{"compound": "non-crystalline InGaZnO4 formed by cooling at 3 kelvin per picosecond", "system": "O atom (neighbours In at 2.06 Å (which has 5 O), In at 2.12 Å (5 O), In at 2.20 Å (6 O); 2.49 Å from the defect) at interstitial H (charge -1; as H on metal; nearest metals Zn at 1.7 Å, In at 1.8 Å, In at 2.8 Å, Ga at 3.3 Å and Zn at 3.5 Å)", "method": "HSE06 on r2SCAN geometries", "remark": "such values missed their lab check; a learned potential made the glass; usually not the lowest form at this charge", "¹⁷O C_Q [MHz]": 6.24, "asymmetry parameter of the nuclear quadrupole interaction": 0.26}